DFT results

Crystal & Symmetry & System & Method & Remark & Result \\
\hline
gas-phase negative ion formation via e⁻ + ZrCl2Br → ZrCl2⁻ + Br & - & - & r²SCAN-D4//ωB97X-D3(BJ) & not checked against measurements & thermochemical threshold at 0 K 3.32 eV \\
wurtzite ZnO(0001) hydroxylated with 5.6 bridging OH per nm², after adsorption of 0.9 HF per nm² & - & reaction HF(g) → HF(surface, split or whole), 1.08 nm² slab cell & RPBE//r²SCAN+rVV10 & not checked against measurements; a rebuilt layer, which a real surface needn't reach; the polar slab has an unscreened field & mean energy change of the reaction on going from zero to this coverage -1.38 eV \\
adsorbate-free Mo (110) facet & - & Si atom (bonded to 3 C and Cl) of intact adsorbed SiMe3Cl, adsorption density 0.89 nm⁻² & r²SCAN on r²SCAN+rVV10 geometries & at best metastable, as a reacted form is lower & atoms-in-molecules (AIM) charge on Si in the ground state 2.78 e; Q_Bader of Si (final state, incl. core-hole charge) 1.76 e; increase in the adsorbate's Bader electron population with the core hole (an overestimate of the charge transfer) 0.56 \\
InP & F-43m & in compression along [110], other stresses relaxed & PBEsol & past the first instability in r2SCAN & compressive Cauchy stress at a compressive strain of 14% 15.5 GPa; compressive Cauchy stress at a compressive strain of 16% 17.7 GPa; compressive Cauchy stress at a compressive strain of 17% 18.6 GPa; compressive Cauchy stress at a compressive strain of 18% 18.8 GPa; compressive Cauchy stress at a compressive strain of 19% 18.5 GPa; compressive Cauchy stress at a compressive strain of 20% 15.5 GPa \\
6.25 cat.% Ge-doped tetragonal ZrO2 (P42/nmc), dopants filling adjacent cation planes in turn normal to the polar-phase c axis & - & supercell of Zr30Ge2O64, σij = 0 for all components & HSE06 on r²SCAN+rVV10 geometries & not checked against measurements & calculated band gap (counting any defect levels) 5.79 eV \\
gas-phase reaction SnCl(NH2)3 → Sn(NH2)3 + Cl & - & - & a collision-limit estimate on ωB97M(2)//PBE0-D3(BJ) & not checked against measurements & upper bound on log10(k∞/s⁻¹) at 200 °C -25.8; upper bound on log10(k∞/s⁻¹) at 300 °C -18.4; upper bound on log10(k∞/s⁻¹) at 400 °C -13.1 \\
formation of [VO2(C2H3O2)(OH)]⁻ and H2O from [VO2(OH)2]⁻ and C2H4O2 in aqueous media & - & ligand, in any protonation state: acetate & r²SCAN-D4/SMD//B3LYP-D4 with 12 explicit outer waters & not checked against measurements, and ωB97M-V/SMD's mean absolute error on binding constants is 1.8 log units & log K at 25 °C -2.6 \\
AlCl3 adsorbed on Ru(0001), with a quarter layer of O in hcp hollows (2×2) & - & coverage 0.99 per nm², intact & r²SCAN+rVV10 & - & adsorbate charge state from Bader charge analysis (net charge, electron gain negative) 0.15 e; adsorption-induced work function change 0.65 eV \\
orthorhombic Hf0.5Zr0.5O2 between W(001) electrodes with 6.0 more O per nm² & - & Zr atom (bonded to 7 O at 2.08 to 2.60 Å; 3.4 Å from the defect's centre; 2.9 Å into the orthorhombic Hf0.5Zr0.5O2 from the electrode's outer plane that the polarization points towards) at H on O's site (1.1 Å outside the electrode's outer plane that the polarization points towards) in a stack & r²SCAN ΔSCF & atoms' shifts narrowly missed their lab check; one small model of the interface; the stack has a lower, rebuilt form; includes a wider rearrangement of the stack; a final state screened by an electron from the metal, up to 1 eV under the poorly screened one; the oxide's binding energies are probably too high & Zr 3d binding energy relative to gas-phase ZrF4 (solid referenced to the Fermi level, gas to the vacuum level) -9.64 eV \\
amorphous phase of Si2N2O & - & one Ne atom, at the minimum-energy site of one simulation cell, centre 2.45 Å from the closest atom of the guest-free glass, closest contact Ne···O = 2.51 Å & rev-vdW-DF2 on r²SCAN+rVV10 geometries & not checked against measurements; a learned potential made the glass & ΔE_sol (free gas → dissolved state, negative if exothermic) 0.24 eV \\
hydroxylated monoclinic ZrO2(-111), with 4.5 bridging OH per nm² & - & reaction BuSH → SBu* + H* (by S-H scission; BuSH = butanethiol), 1.33 nm² cell & ωB97M-V//r²SCAN+rVV10 & r2SCAN+rVV10 missed its lab check on barriers & ETS − E(separated reactants) -0.86 eV \\
second intermediate along the pathway by which HF breaks the Ge–O bond of GeCl2(OH)-OGeH3 (a cluster representing GeO2) in water & - & 3 further explicit waters, etchant at 1 mol/L, associative path; at this point: adduct & ωB97M-V/SMD//B3LYP-D4 & - & Ge–O(leaving group) Wiberg bond index 0.46; intrinsic atomic orbital (IAO) charge on the Ge center 1.47 e; intrinsic atomic orbital (IAO) charge of the departing oxygen -0.79 e; WBI(Ge–F, new bond) 0.52 \\